First-principles data

r2SCAN meta-GGA predicts that an O atom (bonded to 1 Ga and 2 Zn at 1.85 to 1.91 Å) in low-density amorphous structure of InGaZnO4 at 5.53 grams per cubic centimetre (defect-free, quenched sample 8) (remark: such values missed their lab check; a learned potential made the glass; the sign means little, as η is near 1) has a ¹⁷O NMR quadrupolar coupling parameter C_Q of 5.18 MHz and an electric-field-gradient (EFG) asymmetry η of 0.96.

LAK on r²SCAN geometries gives an O atom (bonded to 1 Ga and 2 Zn; 3.26 Å from the defect) at an O vacancy holding one H (charge +1; as H on metal; the missing O was bonded to 2 In and 2 Zn; nearest metals Zn at 1.7 Å, In at 2.5 Å, In at 2.7 Å, Zn at 2.8 Å and Ga at 3.1 Å) in amorphous oxide with a metal composition of In:Ga:Zn = 5:1:3 (remark: such values missed their lab check; a learned potential made the glass; includes a lasting rearrangement of the glass) a ¹⁷O NMR quadrupolar coupling parameter C_Q of 4.40 MHz.